With r²SCAN+rVV10, we obtain for the ligand transfer O* + SOCl2 → O-SOCl* + Cl*, which hands Cl to a top Sn atom (originally bonded to 5 O) on bare r-SnO$_2$(110) (r = rutile) (1.29 nm² supercell) (remark: sensitive to the slab's thickness) a length of the newly formed Cl-Sn bond in the product of 2.36 Å and a length of the newly formed S-O bond in the product of 1.57 Å.